Simulation summary

When hexagonal BaPtSb (No. 187) is calculated with r2SCAN meta-GGA, the T$_{c}$ (μ* = 0.10) is 2.5 K and the T$_{c}$ (μ* = 0.16) is 1.3 K.
When Sc5Sb4Te (I4/m) is calculated with PBEsol+SOC, the T$_{c}$ (μ* = 0.10) is 0.00 K and the T$_{c}$ (μ* = 0.16) is 0.00 K.
When Ta3B2 (P4/mbm) is calculated with r2SCAN meta-GGA, the T$_{c}$ (μ* = 0.10) is 0.00 K and the T$_{c}$ (μ* = 0.16) is 0.00 K.
When tetragonal LaIrAs (No. 109) is calculated with PBEsol+SOC, the T$_{c}$ (μ* = 0.10) is 5.5 K and the T$_{c}$ (μ* = 0.16) is 3.4 K.
We ran r2SCAN meta-GGA on L12 Pt3In (Pm-3m) and found that its T$_{c}$ (μ* = 0.10) is 0.64 K and its T$_{c}$ (μ* = 0.16) is 0.12 K.
We ran PBEsol+SOC on TiP-type HfP (No. 194) and found that its T$_{c}$ (μ* = 0.10) is 0.00 K and its T$_{c}$ (μ* = 0.16) is 0.00 K.
When YPdAuSi2 (I-4m2) is calculated with r2SCAN meta-GGA, the T$_{c}$ (μ* = 0.10) is 0.20 K and the T$_{c}$ (μ* = 0.16) is 0.00 K.
When orthorhombic Sr$_{3}$Mg$_{6}$In$_{5}$ (No. 71) is calculated with r2SCAN meta-GGA, the T$_{c}$ (μ* = 0.10) is 2.0 K and the T$_{c}$ (μ* = 0.16) is 0.80 K.
When monoclinic ordered W$_{0.75}$Mo$_{0.25}$ (No. 10) is calculated with r2SCAN meta-GGA, the T$_{c}$ (μ* = 0.10) is 0.00 K and the T$_{c}$ (μ* = 0.16) is 0.00 K.
When tetragonal Y$_{2}$Pt$_{2}$In (No. 127) is calculated with r2SCAN meta-GGA, the T$_{c}$ (μ* = 0.10) is 1.8 K and the T$_{c}$ (μ* = 0.16) is 0.66 K.
When BaZnGa6 (P4/mmm) is calculated with r2SCAN meta-GGA, the T$_{c}$ (μ* = 0.10) is 1.1 K and the T$_{c}$ (μ* = 0.16) is 0.28 K.
We ran r2SCAN meta-GGA on orthorhombic Zr$_{3}$InN (No. 63) and found that its T$_{c}$ (μ* = 0.10) is 0.31 K and its T$_{c}$ (μ* = 0.16) is 0.00 K.
When rammelsbergite (NiAs$_{2}$) is calculated with r2SCAN meta-GGA, the T$_{c}$ (μ* = 0.10) is 0.00 K and the T$_{c}$ (μ* = 0.16) is 0.00 K.
When tetragonal Mo$_{5}$B$_{2}$P (No. 140) is calculated with r2SCAN meta-GGA, the T$_{c}$ (μ* = 0.10) is 16 K and the T$_{c}$ (μ* = 0.16) is 11 K.
When tetragonal VWMo (No. 107) is calculated with r2SCAN meta-GGA, the T$_{c}$ (μ* = 0.10) is 0.00 K and the T$_{c}$ (μ* = 0.16) is 0.00 K.
When Ta3W (Immm) is calculated with r2SCAN meta-GGA, the T$_{c}$ (μ* = 0.10) is 2.4 K and the T$_{c}$ (μ* = 0.16) is 0.83 K.
We ran r2SCAN meta-GGA on cubic BaPtP (No. 198) and found that its T$_{c}$ (μ* = 0.10) is 0.15 K and its T$_{c}$ (μ* = 0.16) is 0.00 K.
We ran r2SCAN meta-GGA on orthorhombic V$_{3}$CP (No. 63) and found that its T$_{c}$ (μ* = 0.10) is 9.7 K and its T$_{c}$ (μ* = 0.16) is 4.8 K.
When tetragonal V$_{4}$Al$_{3}$ (No. 139) is calculated with r2SCAN meta-GGA, the T$_{c}$ (μ* = 0.10) is 0.14 K and the T$_{c}$ (μ* = 0.16) is 0.00 K.
When orthorhombic HfTi$_{2}$N (No. 65) is calculated with PBEsol+SOC, the T$_{c}$ (μ* = 0.10) is 0.00 K and the T$_{c}$ (μ* = 0.16) is 0.00 K.
We ran r2SCAN meta-GGA on full-Heusler Ni$_{2}$ZrIn and found that its T$_{c}$ (μ* = 0.10) is 3.8 K and its T$_{c}$ (μ* = 0.16) is 1.8 K.
We ran r2SCAN meta-GGA on hexagonal Ti$_{6}$Sn$_{2}$As (No. 189) and found that its T$_{c}$ (μ* = 0.10) is 0.00 K and its T$_{c}$ (μ* = 0.16) is 0.00 K.
When V7Ge (Pm-3) is calculated with r2SCAN meta-GGA, the T$_{c}$ (μ* = 0.10) is 8.8 K and the T$_{c}$ (μ* = 0.16) is 4.4 K.
When orthorhombic Ba$_{4}$CaMg$_{3}$ (No. 47) is calculated with r2SCAN meta-GGA, the T$_{c}$ (μ* = 0.10) is 0.32 K and the T$_{c}$ (μ* = 0.16) is 0.00 K.